DFT results

Zr4CN3 (I4/mmm) | r2SCAN | V/N: 12.3 Å^3/atom
Sr3S2Se (No. 164) | PET-MAD-S 1.6 (machine-learned potential) | bulk modulus B: 50 GPa
Y2Sc2AlN5 (No. 160), +1% axial strain in the [1-100] direction | r2SCAN | V/N: 12.1 Å^3/atom
ordered In0.5Ga1.5STe2 (No. 1) | r2SCAN | direction-averaged optical dielectric constant: 7.435 | long-wavelength index of refraction (isotropic average): 2.727
Cs2SbOF5 (No. 107) | PBEsol (remark: doubtful) | harmonic average of the effective mass of holes over crystal directions: 3.222 m_e
NaAsF6 (R-3) | r2SCAN | computed minimum direct energy gap: 6.565 eV
CuAuSn (No. 216), keeping the CuInSn lattice | BLYP | density of states within about 0.2 eV of the Fermi energy: 0.376 states/eV per atom | mean Fermi velocity ⟨vF⟩: 11.14 10⁵ m/s
CsAgC2 (No. 123) | QSGW | computed energy band gap: 5.33 eV
TaIrRhIn (No. 119) | rSCAN | ΔEf: -0.51 eV per atom
Ta3FeRh2 (P4/mmm) | LAK | density of states within about 0.2 eV of the Fermi energy: 0.842 states/eV per atom
MoRu (No. 51) | PET-OMAD-S (machine-learned potential) | ΔEf: 0.03 eV per atom
ordered Ca2Zn0.5Cd0.5As2 (No. 8) | r2SCAN (remark: doubtful) | electron effective mass: 0.17 m_e
Na4In2PSb (Amm2) | PET-OMat-S (machine-learned potential) | V/N: 26.3 Å^3/atom
KLaS2 (No. 166), -3% axial strain in the [1-100] direction | HSE06 (remark: without LO-TO splitting) | highest-frequency Γ mode without LO–TO splitting: 250 cm-1
ordered Sn0.25Ge0.5Si0.25Te2 (No. 81) | PBEsol | volumetric mass density: 5.459 g/cm3 | avg. NN distance rNN: 2.582 Å | unit-cell edge length a: 6.031 Å | unit-cell parameter c: 10.98 Å | mean distance d_avg of the 2 nearest atoms from the Te site: 2.628 Å
ZrIrAl (No. 194) | PBEsol | ΔEf: -0.70 eV per atom
ordered W0.5Mo0.5 (No. 227) | RPA@r²SCAN | ΔEf: 0.00 eV per atom
CaMg3Ta2N6 (No. 1) | PBEsol | min. optical phonon freq. at Γ (imag. as negative): 132.7 cm-1 | direction-averaged optical dielectric constant: 5.391 | long-wavelength index of refraction (isotropic average): 2.322
Li3Sn (No. 225), under 3 GPa | HSEsol | computed energy band gap: 0.00 eV
SrLaAsS (R3m) | r2SCAN | static k value: 19.7
Hf2ZrTi3N6 (No. 12), -0.8% axial strain in the [100] direction | HSE06 | computed energy band gap: 0.00 eV
HgZnSe2 (Pmc21) | HSE06 | computed energy band gap: 0.91 eV
AuIn2 (No. 225), +0.8% axial strain in the [111] direction | r2SCAN | density of states within about 0.2 eV of the Fermi energy: 0.332 states/eV per atom | mean Fermi velocity ⟨vF⟩: 12.06 10⁵ m/s | strain energy: 0.065 meV atom⁻¹ | tension-positive uniaxial stress: 0.281 GPa
LaIr2B2N (Fmmm) | LDA | density of states within about 0.4 eV of the Fermi energy: 0.195 states/eV per atom
Zr4RuAlC2 (P-6m2) | r2SCAN | computed energy band gap: 0.00 eV
Pd3Sn (Pmmn) | MS-B86bl | ΔEf: -0.53 eV per atom
YHfZr2 (No. 65) | HSE06 (remark: doubtful: it includes the strain energy of another functional's geometry) | ΔEf: 0.23 eV per atom
ZrIn3 (I4/mmm), +1.2% biaxial strain in the (001) plane | r2SCAN | ε⊥ (normal to the (001) plane): -0.727 %
ScNiSn (No. 216) | r2SCAN | density of states within about 0.2 eV of the Fermi energy: 0.984 states/eV per atom | mean Fermi velocity ⟨vF⟩: 3.120 10⁵ m/s | orientationally averaged unscreened plasma frequency: 4.151 eV | ρ0λ averaged over transport directions: 10.89 10⁻¹⁶ Ω m²
La3CoSn (Pm-3m), +0.8% biaxial strain in the (111) plane | SevenNet-l3i5 (machine-learned potential) | V/N: 31.2 Å^3/atom
InGaCdO4 (No. 74) | LDA | computed minimum direct energy gap: 1.117 eV
NaCd2InSe2S2 (No. 42) | PET-OMat-S+D3(BJ) (machine-learned potential) | V/N: 27.4 Å^3/atom